Simulation summary

amorphous ternary oxide containing indium and gallium in a mole ratio of 1 to 5, H atom (neighbours Ga at 1.66 Å (which has 4 O), Ga at 1.77 Å (4 O); nearest O at 2.62 and 2.66 Å) at an O vacancy holding one H (charge 0; as H on metal; the missing O was bonded to 3 Ga; nearest metals Ga at 1.8 Å, Ga at 1.8 Å, Ga at 2.4 Å, Ga at 3.4 Å and Ga at 3.5 Å) by DFT (r2SCAN) (remark: a learned potential made the glass; this form is never the stable one in HSE06) → s-like net spin within the atom's PAW radius 0.002 electrons